First-principles data

Task: estimate the HSE06 result for Al8V7SiO28 (space group P1) (remark: the magnetic order is undecided).
Answer: magnetization M 0.16 Bohr magnetons per atom

Q: What does r2SCAN+rVV10 give for Zr<sub>3</sub>Ti<sub>3</sub>W<sub>4</sub>Se<sub>17</sub>S<sub>3</sub> (space group P3)?
A: The magnetization M is 0.00 Bohr magnetons per atom.

Q: What does r2SCAN give for Bi<sub>2</sub>CdO<sub>6</sub> (space group P321)?
A: The magnetization M is 0.00 Bohr magnetons per atom.

Q: What does r2SCAN+rVV10 give for Ca<sub>2</sub>Sn (space group Pnma)?
A: The magnetization M is 0.00 Bohr magnetons per atom.

Task: estimate the r2SCAN result for LiB<sub>6</sub>C (space group Immm).
Answer: magnetization M 0.00 Bohr magnetons per atom

Q: What does r2SCAN give for Y2Sc4WN8 (space group Cm)?
A: The magnetization M is 0.00 Bohr magnetons per atom.

Task: estimate the r2SCAN result for HfNb<sub>2</sub>AlC<sub>2</sub> (space group P6<sub>3</sub>/mmc).
Answer: magnetization M 0.00 Bohr magnetons per atom

Task: estimate the r2SCAN+rVV10 result for CsAgHfSe<sub>2</sub>S (space group P2<sub>1</sub>/m).
Answer: magnetization M 0.00 Bohr magnetons per atom

Task: estimate the r2SCAN result for Ba<sub>6</sub>Sr<sub>4</sub>V<sub>6</sub>O<sub>25</sub> (space group P1).
Answer: magnetization M 0.00 Bohr magnetons per atom

Q: What does r2SCAN give for LuY<sub>4</sub>Co<sub>4</sub>Al<sub>3</sub> (space group Cmcm)?
A: The magnetization M is 0.00 Bohr magnetons per atom.

Q: What does HSEsol give for Ag<sub>31</sub>Au(SO<sub>4</sub>)<sub>8</sub>Te<sub>8</sub> (space group R3)?
A: The magnetization M is 0.00 Bohr magnetons per atom.

Q: What does r2SCAN+rVV10 give for Ag4PbMg2SnS8 (space group P-4)?
A: The magnetization M is 0.00 Bohr magnetons per atom.